Computed values

crystal & symmetry & system & method & remark & smallest-magnitude principal value of the ²⁵Mg hyperfine tensor [MHz] & ²⁵Mg A-tensor eigenvalue ranked second by absolute value [MHz] & magnesium-25 hyperfine interaction along the principal axis of strongest coupling [MHz] \\
\hline
MgO & Fm-3m & Na on Mg's site next to interstitial H, charge -1, spin 1/2, about C3v symmetry, nucleus: Mg with 1 H at 1.86 Å and 6 O at 2.09 to 2.19 Å, 1.86 Å from the atom with the most spin, mean of 3 alike & hybrid DFT (HSE06) & this charge is never the stable one; the isotropic part lacks core polarization & 0.49 & 2.99 & 2.99 \\